With RPBE//rev-vdW-DF2, we obtain for the dissociation of adsorbed CH3CCHC into adsorbed CH2CCHC and H on Co(0001) a transition-state energy relative to the adsorbed reactant of 0.60 eV.
With r²SCAN+rVV10//rev-vdW-DF2, we obtain for splitting of chemisorbed Si2H6 into adsorbed SiH3SiH2 and a hydrogen adatom on Si-terminated Mo3Si(110) (remark: the same calculation in rev-vdW-DF2 missed its lab check; an adsorbate has partly split; the barrier may be too low, as DFT didn't follow the whole path) a transition-state energy relative to the adsorbed reactant of 0.40 eV.